First-principles data

According to rev-vdW-DF2 with HSE06 band edges, Sb on Al's site in CuAu-ordered GaAlAs2 (P-4m2) (an ordered alloy, with the pure elements as reservoirs) (remark: not checked against measurements) has a defect formation energy E^f for a mid-gap Fermi level of 2.74 eV and a most stable charge state with the Fermi level at midgap of 1 e.
At the rev-vdW-DF2 with HSE06 band edges level, a strontium dopant on a silicon site in zincblende Ge$_{0.5}$Si$_{0.5}$ (F-43m, cubic) (with the pure elements as reservoirs) (remark: not converged with the cell's size; not checked against measurements) shows a defect formation energy E^f for a mid-gap Fermi level of 2.06 eV and a most stable charge state with the Fermi level at midgap of 0.00 e.
At the HSE level, Si on Hf's site in HfZrO4 (P21) (an ordered alloy, with the pure elements as reservoirs) (remark: a hybrid suits this metal reservoir poorly; not checked against measurements) shows a defect formation energy E^f for a mid-gap Fermi level of 4.67 eV, a most stable charge state with the Fermi level at midgap of 0.00 e, an E$_{form}$ at the VBM (q = 0) of 4.67 eV, an E$_{form}$ at the VBM (q = -1) of 9.59 eV and an E$_{form}$ at the VBM (q = -2) of 14.56 eV.
At the rev-vdW-DF2 with HSE06 band edges level, a titanium dopant on a tin site in rutile tin dioxide (P4$_2$/mnm, tetragonal) (with the pure elements as reservoirs) (remark: not checked against measurements) shows a defect formation energy E^f for a mid-gap Fermi level of -4.07 eV and a most stable charge state with the Fermi level at midgap of 0.00 e.
At the rev-vdW-DF2 with HSE06 band edges level, a sulfur dopant on an oxygen site in α-alumina (R-3c, rhombohedral) (with the pure elements as reservoirs) (remark: not checked against measurements) shows a defect formation energy E^f for a mid-gap Fermi level of 7.02 eV and a most stable charge state with the Fermi level at midgap of 0.00 e.
At the HSE level, an oxygen dopant on a nitrogen site in hexagonal boron nitride (with the pure elements as reservoirs) (remark: not checked against measurements) shows a defect formation energy E^f for a mid-gap Fermi level of -0.30 eV, a most stable charge state with the Fermi level at midgap of 1 e, an E$_{form}$ at the VBM (q = +1) of -3.06 eV and an E$_{form}$ at the VBM (q = -1) of 6.41 eV.
According to rev-vdW-DF2 with HSE06 band edges, an iodine dopant on a selenium site in γ-indium monoselenide (on the 3a site with 3 In neighbours at a mean 2.65 Å, with the pure elements as reservoirs) (remark: not checked against measurements) has a defect formation energy E^f for a mid-gap Fermi level of 0.82 eV and a most stable charge state with the Fermi level at midgap of 1 e.
According to HSE, a carbon dopant on an aluminum site in rhombohedral perovskite lanthanum aluminate (with the pure elements as reservoirs) (remark: not checked against measurements) has a defect formation energy E^f for a mid-gap Fermi level of 8.06 eV, a most stable charge state with the Fermi level at midgap of 1 e, an E$_{form}$ at the VBM (q = +1) of 5.35 eV, an E$_{form}$ at the VBM (q = 0) of 9.58 eV and an E$_{form}$ at the VBM (q = -1) of 13.92 eV.
According to r2SCAN with HSE06 band edges, a silver dopant on a silicon site in beta-silicon nitride (P6$_3$/m, hexagonal) (with the pure elements as reservoirs) (remark: not converged with the cell's size; not checked against measurements) has a defect formation energy E^f for a mid-gap Fermi level of 8.30 eV and a most stable charge state with the Fermi level at midgap of -2 e.
According to rev-vdW-DF2 with HSE06 band edges, Cu on Ge's site in alpha-GeTe (R3m) (with the pure elements as reservoirs) (remark: not checked against measurements) has a defect formation energy E^f for a mid-gap Fermi level of 0.21 eV and a most stable charge state with the Fermi level at midgap of -1 e.
According to rev-vdW-DF2 with HSE06 band edges, a germanium dopant on an arsenic site in ordered In$_{0.75}$Al$_{0.25}$As (P-43m, cubic) (an ordered alloy, with the pure elements as reservoirs) (remark: not checked against measurements) has a defect formation energy E^f for a mid-gap Fermi level of 1.31 eV and a most stable charge state with the Fermi level at midgap of -1 e.
At the r2SCAN with HSE06 band edges level, interstitial Mo in FeSi-type RuSi (P213) (with the pure elements as reservoirs) (remark: an unsure finite-size correction; a lower state may be missing; not checked against measurements) shows a defect formation energy E^f for a mid-gap Fermi level of 6.78 eV and a most stable charge state with the Fermi level at midgap of 2 e.
According to r2SCAN with HSE06 band edges, a phosphorus dopant on a titanium site in rutile titanium dioxide (with the pure elements as reservoirs) (remark: not checked against measurements) has a defect formation energy E^f for a mid-gap Fermi level of 3.99 eV and a most stable charge state with the Fermi level at midgap of 1 e.
According to HSE, an iodine dopant on an arsenic site in aluminum arsenide (with the pure elements as reservoirs) (remark: not checked against measurements) has a defect formation energy E^f for a mid-gap Fermi level of 1.88 eV, a most stable charge state with the Fermi level at midgap of 2 e, an E$_{form}$ at the VBM (q = +2) of -0.21 eV, an E$_{form}$ at the VBM (q = +1) of 1.49 eV and an E$_{form}$ at the VBM (q = 0) of 3.28 eV.
According to HSE, interstitial Al in B-Ta2O5 (C2/c) (with the pure elements as reservoirs) (remark: a lower state may be missing; not checked against measurements) has a defect formation energy E^f for a mid-gap Fermi level of -5.69 eV, a most stable charge state with the Fermi level at midgap of 3 e, an E$_{form}$ at the VBM (q = +3) of -12.83 eV and an E$_{form}$ at the VBM (q = +2) of -8.57 eV.
According to rev-vdW-DF2 with HSE06 band edges, interstitial As in zinc-blende ZnSe (F-43m) (with the pure elements as reservoirs) (remark: a lower state may be missing; not checked against measurements) has a defect formation energy E^f for a mid-gap Fermi level of 3.25 eV and a most stable charge state with the Fermi level at midgap of 1 e.
According to rev-vdW-DF2 with HSE06 band edges, a chlorine dopant on an oxygen site in rhombohedral barium titanate (with the pure elements as reservoirs) (remark: not checked against measurements) has a defect formation energy E^f for a mid-gap Fermi level of 2.03 eV and a most stable charge state with the Fermi level at midgap of 1 e.
At the rev-vdW-DF2 with HSE06 band edges level, interstitial Ni in 2H-MoSe2 (P63/mmc) (with the pure elements as reservoirs) (remark: a lower state may be missing; not checked against measurements) shows a defect formation energy E^f for a mid-gap Fermi level of 0.88 eV and a most stable charge state with the Fermi level at midgap of 0.00 e.
At the HSE level, a phosphorus dopant on an arsenic site in gallium arsenide (with the pure elements as reservoirs) (remark: not checked against measurements) shows a defect formation energy E^f for a mid-gap Fermi level of -0.10 eV, a most stable charge state with the Fermi level at midgap of 0.00 e and an E$_{form}$ at the VBM (q = 0) of -0.10 eV.
According to HSE, an iridium dopant on a zirconium site in polar orthorhombic zirconia (with the pure elements as reservoirs) (remark: a hybrid suits this metal reservoir poorly; not checked against measurements) has a defect formation energy E^f for a mid-gap Fermi level of 9.80 eV, a most stable charge state with the Fermi level at midgap of -1 e, an E$_{form}$ at the VBM (q = +3) of 6.90 eV, an E$_{form}$ at the VBM (q = +2) of 6.93 eV, an E$_{form}$ at the VBM (q = +1) of 8.08 eV and an E$_{form}$ at the VBM (q = 0) of 9.93 eV.
At the rev-vdW-DF2 with HSE06 band edges level, an arsenic dopant on a tin site in α-tin monoxide (with the pure elements as reservoirs) (remark: an unsure finite-size correction; not checked against measurements) shows a defect formation energy E^f for a mid-gap Fermi level of 1.55 eV and a most stable charge state with the Fermi level at midgap of 1 e.
At the HSE level, K on In's site in ZnInGaO4 (R3m) (with the pure elements as reservoirs) (remark: not checked against measurements) shows a defect formation energy E^f for a mid-gap Fermi level of 4.71 eV, a most stable charge state with the Fermi level at midgap of -2 e, an E$_{form}$ at the VBM (q = 0) of 6.54 eV, an E$_{form}$ at the VBM (q = -1) of 6.76 eV and an E$_{form}$ at the VBM (q = -2) of 7.75 eV.
At the HSE level, a rhenium dopant on a magnesium site in magnesium oxide (with the pure elements as reservoirs) (remark: a hybrid suits this metal reservoir poorly; not checked against measurements) shows a defect formation energy E^f for a mid-gap Fermi level of 5.59 eV, a most stable charge state with the Fermi level at midgap of 2 e, an E$_{form}$ at the VBM (q = +4) of -2.38 eV, an E$_{form}$ at the VBM (q = +3) of -2.05 eV, an E$_{form}$ at the VBM (q = +2) of -0.95 eV and an E$_{form}$ at the VBM (q = +1) of 2.66 eV.
At the rev-vdW-DF2 with HSE06 band edges level, a platinum dopant on a gallium site in β-gallium oxide (on the 4i site with 6 O neighbours at a mean 2.00 Å, with the pure elements as reservoirs) (remark: not checked against measurements) shows a defect formation energy E^f for a mid-gap Fermi level of 3.52 eV and a most stable charge state with the Fermi level at midgap of 1 e.
According to r2SCAN with HSE06 band edges, a cerium substitutional in silicon (with the pure elements as reservoirs) (remark: not converged with the cell's size; not checked against measurements) has a defect formation energy E^f for a mid-gap Fermi level of 2.44 eV and a most stable charge state with the Fermi level at midgap of 1 e.
At the rev-vdW-DF2 with HSE06 band edges level, a hafnium dopant on a germanium site in cristobalite-like germanium diselenide (I-42d, tetragonal) (with the pure elements as reservoirs) (remark: not checked against measurements) shows a defect formation energy E^f for a mid-gap Fermi level of -1.87 eV and a most stable charge state with the Fermi level at midgap of 0.00 e.
According to rev-vdW-DF2 with HSE06 band edges, a bismuth dopant on a sulfur site in 2H-tungsten disulfide (P6$_3$/mmc, hexagonal) (with the pure elements as reservoirs) (remark: not converged with the cell's size; not checked against measurements) has a defect formation energy E^f for a mid-gap Fermi level of 2.64 eV and a most stable charge state with the Fermi level at midgap of -1 e.
At the HSE level, interstitial B in zinc-blende InAs (F-43m) (with the pure elements as reservoirs) (remark: a lower state may be missing; not checked against measurements) shows a defect formation energy E^f for a mid-gap Fermi level of 3.41 eV, a most stable charge state with the Fermi level at midgap of 1 e, an E$_{form}$ at the VBM (q = +3) of 3.00 eV and an E$_{form}$ at the VBM (q = +1) of 3.19 eV.
According to rev-vdW-DF2 with HSE06 band edges, a zinc interstitial in aluminum antimonide (with the pure elements as reservoirs) (remark: a lower state may be missing; not checked against measurements) has a defect formation energy E^f for a mid-gap Fermi level of 1.40 eV and a most stable charge state with the Fermi level at midgap of 0.00 e.
According to r2SCAN with HSE06 band edges, a cobalt interstitial in orthorhombic tantalum(V) nitride (with the pure elements as reservoirs) (remark: a lower state may be missing; not checked against measurements) has a defect formation energy E^f for a mid-gap Fermi level of 0.23 eV and a most stable charge state with the Fermi level at midgap of 1 e.
According to r2SCAN with HSE06 band edges, an arsenic dopant on a silicon site in low quartz (silica) (with the pure elements as reservoirs) (remark: not checked against measurements) has a defect formation energy E^f for a mid-gap Fermi level of 6.88 eV and a most stable charge state with the Fermi level at midgap of 1 e.
According to r2SCAN+rVV10 with HSE06 band edges, an aluminum interstitial in gallium antimonide (with the pure elements as reservoirs) (remark: an unsure finite-size correction; a lower state may be missing; not checked against measurements) has a defect formation energy E^f for a mid-gap Fermi level of 2.26 eV and a most stable charge state with the Fermi level at midgap of 1 e.